GdAuO3 in Pbcm was studied in r2SCAN, where its largest sphere-integrated spin magnetic moment equals 6.87 Bohr magnetons and its energy by which the best altermagnetic configuration is favored over the best non-altermagnetic one equals -1.1 meV per magnetic atom.
Within r2SCAN, orthorhombic WMnCa2N4 in Pmn2_1, #31 is found to have a largest sphere-integrated spin magnetic moment of 3.77 Bohr magnetons and an energy by which the best altermagnetic configuration is favored over the best non-altermagnetic one of -32 meV per magnetic atom.
Within r²SCAN+U, trigonal Pu2CeBa3O9 in P-3m1, #164 is found to have a largest sphere-integrated spin magnetic moment of 3.54 Bohr magnetons.
Within r2SCAN, orthorhombic MnNaS2 in Pmn2_1, #31 is found to have a largest sphere-integrated spin magnetic moment of 3.58 Bohr magnetons and an energy by which the best altermagnetic configuration is favored over the best non-altermagnetic one of -37 meV per magnetic atom.
Within r2SCAN, hexagonal AlMn4SiC2 in P-6m2, #187 is found to have a largest sphere-integrated spin magnetic moment of 2.20 Bohr magnetons, an average spin splitting in the highest 1 eV of occupied states of 0.024 eV, an avg. spin splitting (CBM to CBM + 1 eV) of 0.018 eV, a maximal spin polarization P of the charge current of 0.0 % and an energy by which the best altermagnetic configuration is favored over the best non-altermagnetic one of 9.3 meV per magnetic atom.
monoclinic W2O13P3 in P2_1/c, #14 was studied in r²SCAN+U, where its largest sphere-integrated spin magnetic moment equals 0.33 Bohr magnetons and its energy by which the best altermagnetic configuration is favored over the best non-altermagnetic one equals 0.0 meV per magnetic atom.
FeSi2 in Fm-3m was studied in r2SCAN, where its largest sphere-integrated spin magnetic moment equals 0.93 Bohr magnetons.
Within r2SCAN, tetragonal Al4Pd5Ti in P4/mmm, #123 is found to have a largest sphere-integrated spin magnetic moment of 0.76 Bohr magnetons.
Within r²SCAN+U+rVV10, Tl2BaMnBr6 in P21/c is found to have a largest sphere-integrated spin magnetic moment of 4.56 Bohr magnetons and an energy by which the best altermagnetic configuration is favored over the best non-altermagnetic one of -0.5 meV per magnetic atom.
rhombohedral NiMn3Nb2 in R-3m, #166 was studied in r2SCAN, where its largest sphere-integrated spin magnetic moment equals 3.03 Bohr magnetons.
Zr3Fe7B2 in R-3m was studied in r2SCAN, where its largest sphere-integrated spin magnetic moment equals 2.66 Bohr magnetons.
Within r2SCAN, tetragonal Al2Cu5Mn in P4/mmm, #123 is found to have a largest sphere-integrated spin magnetic moment of 3.73 Bohr magnetons.
tetragonal MnTa2B2 in P4/mbm, #127 was studied in r2SCAN, where its largest sphere-integrated spin magnetic moment equals 1.36 Bohr magnetons and its energy by which the best altermagnetic configuration is favored over the best non-altermagnetic one equals -19 meV per magnetic atom.
orthorhombic Ga2Sc7Te2 in Imm2, #44 was studied in r2SCAN, where its largest sphere-integrated spin magnetic moment equals 0.33 Bohr magnetons.
WOF3 in P212121 was studied in r²SCAN+U, where its largest sphere-integrated spin magnetic moment equals 0.42 Bohr magnetons, its average spin splitting in the highest 1 eV of occupied states equals 0.001 eV, its avg. spin splitting (CBM to CBM + 1 eV) equals 0.004 eV and its energy by which the best altermagnetic configuration is favored over the best non-altermagnetic one equals 1.6 meV per magnetic atom.
tetragonal Cu3KRb4F12 in I4/mmm, #139 was studied in r2SCAN, where its largest sphere-integrated spin magnetic moment equals 1.10 Bohr magnetons.